DFT results

When MgZnHf2O6 [R3] ((0001) in-plane biaxial strain of -2.4%, no out-of-plane cell relaxation) is calculated with PBEsol (remark: doubtful), the hole mass (harmonic mean over directions) is 2.377 m_e.
We ran PBEsol on MnTa2O6 [P42/mnm] (remark: doubtful) and found that its hole mass (harmonic mean over directions) is 1.601 m_e.
When a sheet of Bi2Sb4Te9 (+1% biaxial strain in its plane) is calculated with PBE, the hole mass (harmonic mean over directions) is 1.174 m_e, the energy relative to the unstrained cell is 1.415 meV/atom and the mean in-plane stress, positive in tension is 0.679 N/m.
When GeSi2N4 [Pm] is calculated with PBE, the hole mass (harmonic mean over directions) is 1.178 m_e.
When NaZnCO3F [P-6m2] (P = 2 GPa) is calculated with r²SCAN (remark: doubtful), the hole mass (harmonic mean over directions) is 2.484 m_e.
When TaSbO5 [I4mm] is calculated with LDA (remark: doubtful), the hole mass (harmonic mean over directions) is 1.470 m_e.
We ran PBE on SnSi2O6 [C222] (remark: doubtful) and found that its hole mass (harmonic mean over directions) is 1.976 m_e.
When SnPtS4 [P2/m] is calculated with PBE+D3(BJ), the hole mass (harmonic mean over directions) is 0.503 m_e.